DFT results

r²SCAN gives VAsBr (Cmmm) (at 4 GPa) a calculated band gap of 0.00 eV.
r²SCAN gives Y2Re2AlSb (Amm2) a calculated band gap of 0.00 eV.
When SnSb (phase not stated) is measured, the band gap is 0 eV (a metal, no gap). MS2 predicts that NaCl-type tin antimonide has a calculated band gap of 0.00 eV.
HSE06@PBE predicts that Y₂HfGeO₇ (Cm) (+1.6% uniaxial strain along [010]) has a calculated band gap of 6.05 eV.
When unstrained Ge2Sb2Te5 (hexagonal, P-3m1) is measured, the optical gap is 0.5 eV. revPBE predicts that hexagonal Ge2Sb2Te5 (P-3m1) (+3.6% shear strain between [11-20] and [0001]) (remark: doubtful: the k-points may have missed a band edge, or a crossing of bands) has a calculated band gap of 0.23 eV.
r²SCAN predicts that a two-dimensional (2D) nanosheet of ZrPtS₂Se₂ (-0.75% biaxial strain in its plane) has a calculated band gap of 0.83 eV.
r²SCAN predicts that cobalt metaphosphate (CoP₂O₆) (C2/c) has a calculated band gap of 1.97 eV.
GGA-PBEsol predicts that MnVNP (Cc) has a calculated band gap of 0.00 eV.